First-principles data

[rev-vdW-DF2] WTaSe4 (P-6m2), under uniaxial strain of +0.75% in the [11-20] direction: calculated electronic band gap = 0.00 eV
[PBEsol0] cubic SrZrO3 (Pm-3m): calculated electronic band gap = 5.53 eV
[DFT-PBEsol] Hf2TaN3 (P-6m2): calculated electronic band gap = 0.00 eV
[RPBE] MnLaPS (P4/nmm): calculated electronic band gap = 0.00 eV